DFT results

r2SCAN on r2SCAN+rVV10 geometries predicts that a surface Mo atom (bonded to O and 10 Mo, and to 2 O of the adsorbate; 1.1 Å below the adsorbate-free surface's top heavy atom) beside reacted acetylacetone (enol) (split into C5H7O2 (on Mo) and H (on Mo)) on O(2×1)/Mo(110) with threefold-hollow adsorption at θ_O = 0.5 (adsorbed at an areal density of 0.89/nm²) (remark: other products may be lower) has a Bader effective charge of molybdenum in the ground state of 0.74 e and an atoms-in-molecules (AIM) charge on Mo with the core vacancy present and its charge counted of 0.28 e.